r2SCAN meta-GGA run on diamond cubic silicon in Fd-3m, defect pair of a substitutional platinum impurity and a substitutional tellurium impurity, lowest-energy configuration for each charge state finished: P_min (q = +2, E_F at VBM), lowest principal value of the elastic dipole tensor P_ij (P > 0 for expansion) = 1.7 eV, median eigenvalue of P_ij for q = +2 and E_F = E_v (positive = lattice expansion) = 1.7 eV, maximum principal elastic dipole, charge +2, E_F − E_VBM = 0 (positive for expansion) = 18.2 eV
DD-r2SCAN run on zinc-blende GaP in F-43m, Re on Ga's site, in its lowest form at each charge (remark: not checked against measurements) finished: P_min (q = -1, E_F at VBM), lowest principal value of the elastic dipole tensor P_ij (P > 0 for expansion) = -2.2 eV, median eigenvalue of P_ij for q = -1 and E_F = E_v (positive = lattice expansion) = -2.2 eV, maximum principal elastic dipole, charge -1, E_F − E_VBM = 0 (positive for expansion) = 1.7 eV
HSE06 hybrid DFT run on monoclinic gallium oxide, defect pair of a carbon atom occupying an oxygen lattice site and a germanium atom occupying a gallium lattice site, lowest-energy configuration for each charge state (remark: not checked against measurements) finished: P_min (q = +1, E_F at VBM), lowest principal value of the elastic dipole tensor P_ij (P > 0 for expansion) = -7.9 eV, median eigenvalue of P_ij for q = +1 and E_F = E_v (positive = lattice expansion) = 8.5 eV, maximum principal elastic dipole, charge +1, E_F − E_VBM = 0 (positive for expansion) = 9.6 eV
r2SCAN meta-GGA run on hafnium oxide in Pca21, defect pair of a nitrogen atom occupying an oxygen lattice site and a tantalum atom occupying a hafnium lattice site, lowest-energy configuration for each charge state (remark: the supercell may bias an open shell's anisotropy; not checked against measurements) finished: P_min (q = +1, E_F at VBM), lowest principal value of the elastic dipole tensor P_ij (P > 0 for expansion) = -5.5 eV, median eigenvalue of P_ij for q = +1 and E_F = E_v (positive = lattice expansion) = -2.4 eV, maximum principal elastic dipole, charge +1, E_F − E_VBM = 0 (positive for expansion) = 0.5 eV
r2SCAN meta-GGA run on wurtzite AlN in P63mc, Hf on Al's site next to S on N's site, in its lowest form at each charge (remark: not checked against measurements) finished: lowest principal elastic dipole moment at charge 0 (positive sign: defect expands the lattice) = 25.9 eV, intermediate principal elastic dipole component, charge 0 (sign convention: positive = expansive) = 28.8 eV, maximum eigenvalue of the elastic dipole tensor P_ij for q = 0 (positive = expansive) = 28.8 eV
DD-r2SCAN run on α-alumina in R-3c, defect pair of a gallium atom occupying an aluminum lattice site and interstitial oxygen, lowest-energy configuration for each charge state (remark: not checked against measurements) finished: lowest principal elastic dipole moment at charge 0 (positive sign: defect expands the lattice) = 13.7 eV, intermediate principal elastic dipole component, charge 0 (sign convention: positive = expansive) = 16.5 eV, maximum eigenvalue of the elastic dipole tensor P_ij for q = 0 (positive = expansive) = 23.5 eV
HSE06 hybrid DFT run on wurtzite zinc oxide in P63mc, defect pair of a nitrogen atom occupying an oxygen lattice site and a tin atom occupying a zinc lattice site, lowest-energy configuration for each charge state (remark: not checked against measurements) finished: P_min (q = +1, E_F at VBM), lowest principal value of the elastic dipole tensor P_ij (P > 0 for expansion) = 7.2 eV, median eigenvalue of P_ij for q = +1 and E_F = E_v (positive = lattice expansion) = 8.8 eV, maximum principal elastic dipole, charge +1, E_F − E_VBM = 0 (positive for expansion) = 9.1 eV
DD-r2SCAN run on β-silicon nitride in P63/m, defect pair of a phosphorus atom occupying a silicon lattice site and a titanium atom occupying a silicon lattice site, lowest-energy configuration for each charge state (remark: not checked against measurements) finished: P_min (q = +1, E_F at VBM), lowest principal value of the elastic dipole tensor P_ij (P > 0 for expansion) = 2.5 eV, median eigenvalue of P_ij for q = +1 and E_F = E_v (positive = lattice expansion) = 5.6 eV, maximum principal elastic dipole, charge +1, E_F − E_VBM = 0 (positive for expansion) = 10.5 eV
DFT (PBEsol) run on zinc-blende AlAs in F-43m, Ti on Al's site next to a vacancy of Al, in the lowest form on its migration path (remark: not checked against measurements) finished: P_min (q = -2, E_F at VBM), lowest principal value of the elastic dipole tensor P_ij (P > 0 for expansion) = -7.0 eV, median eigenvalue of P_ij for q = -2 and E_F = E_v (positive = lattice expansion) = -5.7 eV, maximum principal elastic dipole, charge -2, E_F − E_VBM = 0 (positive for expansion) = -4.8 eV
HSE06 hybrid DFT run on monoclinic zirconia, defect pair of a chlorine atom occupying an oxygen lattice site and a germanium atom occupying a zirconium lattice site, lowest-energy configuration for each charge state (remark: not checked against measurements) finished: P_min (q = +1, E_F at VBM), lowest principal value of the elastic dipole tensor P_ij (P > 0 for expansion) = -2.8 eV, median eigenvalue of P_ij for q = +1 and E_F = E_v (positive = lattice expansion) = 6.6 eV, maximum principal elastic dipole, charge +1, E_F − E_VBM = 0 (positive for expansion) = 20.2 eV
r2SCAN meta-GGA run on Si2N2O in Cmc21, B on Si's site next to F on O's site, in its lowest form at each charge (remark: not checked against measurements) finished: lowest principal elastic dipole moment at charge 0 (positive sign: defect expands the lattice) = -6.8 eV, intermediate principal elastic dipole component, charge 0 (sign convention: positive = expansive) = -3.2 eV, maximum eigenvalue of the elastic dipole tensor P_ij for q = 0 (positive = expansive) = 4.6 eV
DD-r2SCAN run on 4H-SiC in P63mc, B on C's site next to Sc on Si's site, in its lowest form at each charge (remark: not checked against measurements) finished: lowest principal elastic dipole moment at charge 0 (positive sign: defect expands the lattice) = 11.7 eV, intermediate principal elastic dipole component, charge 0 (sign convention: positive = expansive) = 17.9 eV, maximum eigenvalue of the elastic dipole tensor P_ij for q = 0 (positive = expansive) = 22.0 eV
HSE06 hybrid DFT run on wurtzite GaN in P63mc, F on N's site next to Mn on Ga's site, in its lowest form at each charge (remark: not checked against measurements) finished: P_min (q = -1, E_F at VBM), lowest principal value of the elastic dipole tensor P_ij (P > 0 for expansion) = 4.4 eV, median eigenvalue of P_ij for q = -1 and E_F = E_v (positive = lattice expansion) = 8.9 eV, maximum principal elastic dipole, charge -1, E_F − E_VBM = 0 (positive for expansion) = 18.6 eV
DD-r2SCAN run on cubic yttrium oxide, defect pair of a calcium atom occupying an yttrium lattice site and a germanium atom occupying an yttrium lattice site, lowest-energy configuration for each charge state (remark: not checked against measurements) finished: lowest principal elastic dipole moment at charge 0 (positive sign: defect expands the lattice) = -10.4 eV, intermediate principal elastic dipole component, charge 0 (sign convention: positive = expansive) = -8.5 eV, maximum eigenvalue of the elastic dipole tensor P_ij for q = 0 (positive = expansive) = -4.6 eV
r2SCAN meta-GGA run on α-quartz silica in P3221, defect pair of an aluminum atom occupying a silicon lattice site and a lithium interstitial defect, lowest-energy configuration for each charge state (remark: not checked against measurements) finished: lowest principal elastic dipole moment at charge 0 (positive sign: defect expands the lattice) = 2.0 eV, intermediate principal elastic dipole component, charge 0 (sign convention: positive = expansive) = 2.5 eV, maximum eigenvalue of the elastic dipole tensor P_ij for q = 0 (positive = expansive) = 6.0 eV
HSE06 hybrid DFT run on α-quartz germanium dioxide, defect pair of a hafnium atom occupying a germanium lattice site and a nitrogen atom occupying an oxygen lattice site, lowest-energy configuration for each charge state (remark: the supercell may bias an open shell's anisotropy; not checked against measurements) finished: P_min (q = +1, E_F at VBM), lowest principal value of the elastic dipole tensor P_ij (P > 0 for expansion) = -4.8 eV, median eigenvalue of P_ij for q = +1 and E_F = E_v (positive = lattice expansion) = 3.0 eV, maximum principal elastic dipole, charge +1, E_F − E_VBM = 0 (positive for expansion) = 10.2 eV
r2SCAN meta-GGA run on rhombohedral perovskite lanthanum aluminate, defect pair of a nitrogen atom occupying an oxygen lattice site and a silicon atom occupying an aluminum lattice site, lowest-energy configuration for each charge state (remark: rough, as the host's stress is far from linear; the supercell may bias an open shell's anisotropy; not checked against measurements) finished: P_min (q = +1, E_F at VBM), lowest principal value of the elastic dipole tensor P_ij (P > 0 for expansion) = -6.1 eV, median eigenvalue of P_ij for q = +1 and E_F = E_v (positive = lattice expansion) = -2.3 eV, maximum principal elastic dipole, charge +1, E_F − E_VBM = 0 (positive for expansion) = -0.3 eV
HSE06 hybrid DFT run on rutile tin dioxide, defect pair of a gallium atom occupying a tin lattice site and an antimony atom occupying a tin lattice site, lowest-energy configuration for each charge state (remark: the supercell may bias an open shell's anisotropy; not checked against measurements) finished: P_min (q = +1, E_F at VBM), lowest principal value of the elastic dipole tensor P_ij (P > 0 for expansion) = -14.0 eV, median eigenvalue of P_ij for q = +1 and E_F = E_v (positive = lattice expansion) = -10.5 eV, maximum principal elastic dipole, charge +1, E_F − E_VBM = 0 (positive for expansion) = -0.6 eV
DFT (PBEsol) run on ZrSiO4 in I41/amd, interstitial Cl, in the lowest form on its migration path (remark: a rival form or path lies close; not checked against measurements) finished: P_min (q = +1, E_F at VBM), lowest principal value of the elastic dipole tensor P_ij (P > 0 for expansion) = 6.5 eV, median eigenvalue of P_ij for q = +1 and E_F = E_v (positive = lattice expansion) = 17.2 eV, maximum principal elastic dipole, charge +1, E_F − E_VBM = 0 (positive for expansion) = 20.2 eV
DD-r2SCAN run on cubic diamond (carbon), defect pair of a substitutional aluminum impurity and a substitutional sulfur impurity, lowest-energy configuration for each charge state finished: lowest principal elastic dipole moment at charge 0 (positive sign: defect expands the lattice) = 36.2 eV, intermediate principal elastic dipole component, charge 0 (sign convention: positive = expansive) = 45.8 eV, maximum eigenvalue of the elastic dipole tensor P_ij for q = 0 (positive = expansive) = 77.2 eV